First-principles data

NbMo (#65) | DFT (r2SCAN) | volume per atom: 16.7 Å³ per atom